* lanthanum yttrium magnesium telluride (La₄Y₃MgTe₈) [R-3m]: r2SCAN+rVV10 colour CIELAB (L*) 50, colour CIELAB (a*) 15, colour CIELAB (b*) 8, colour CIELAB (C*) 17
* C10H4AgN2S8 [Pnnm]: r2SCAN+rVV10 calculated band gap 0.0 eV